Calculated properties

InAl5N6 (No. 156), Va_N⁰ (site 3 of 6), supercell of 48 atoms by DFT (PBEsol) → average nearest-neighbor outward relaxation at the defect site 0.027 Å, maximum change in position of a host atom 0.056 Å
ordered ZnGa1.5Al0.5O4 (No. 166), Al_Zn⁰, supercell of 28 atoms by DFT (PBEsol) → average nearest-neighbor outward relaxation at the defect site -0.120 Å, maximum change in position of a host atom 0.132 Å
Mg3CdZn2O6 (No. 156), Mg_Zn⁰ (site 1 of 2), supercell of 36 atoms by DFT (PBE) → average nearest-neighbor outward relaxation at the defect site -0.020 Å, maximum change in position of a host atom 0.037 Å
Nb2V2CN3 (No. 44), Nb_V⁰, supercell of 32 atoms by r2SCAN meta-GGA → average nearest-neighbor outward relaxation at the defect site 0.046 Å, maximum change in position of a host atom 0.055 Å
CuAu-ordered InGaSb2 (P-4m2), neutral In vacancy, 32-atom cell by DFT (PBE) → average nearest-neighbor outward relaxation at the defect site -0.460 Å, maximum change in position of a host atom 0.465 Å
TiNb2MoN4 (P2/m), neutral Nb-on-Ti antisite, 32-atom cell by DFT (PBEsol) → average nearest-neighbor outward relaxation at the defect site 0.030 Å, maximum change in position of a host atom 0.034 Å
ordered MoS0.5SeTe0.5 (No. 156), Se_Te⁰, supercell of 24 atoms by PBE+D3(BJ) → average nearest-neighbor outward relaxation at the defect site -0.030 Å, maximum change in position of a host atom 0.031 Å
InGa2AlO6 (Cm), neutral Ga vacancy (site 2 of 2), 30-atom cell by DFT (PBE) → average nearest-neighbor outward relaxation at the defect site 0.068 Å, maximum change in position of a host atom 0.203 Å